Simulation summary

With mBJ, we obtain for RbK2B2Ta3O12 [Amm2] (remark: doubtful) a hole effective mass mh* harmonically averaged over directions of 3.528 m_0.
Calculations on yttrium scandium aluminum nitride (YScAlN3) [C2/m, #12] with DFT-LDA (remark: doubtful: the gap is so narrow that the bands may be inverted) yield a hole effective mass mh* harmonically averaged over directions of 0.419 m_0.
With DFT-LDA, we obtain for ordered GaAl0.25In0.75O3 [R3, #146] (remark: doubtful) a hole effective mass mh* harmonically averaged over directions of 2.304 m_0.
Calculations on Bi3SbTe6 [Cm, #8] with r2SCAN+D4 yield a hole effective mass mh* harmonically averaged over directions of 0.050 m_0.